tetragonal AgLiTe2Tl2 in #115 by HSE06 hybrid DFT -> computed band gap 1.04 eV
orthorhombic Cr2H3O6V in #19 by r2SCAN+U+rVV10 -> computed band gap 1.72 eV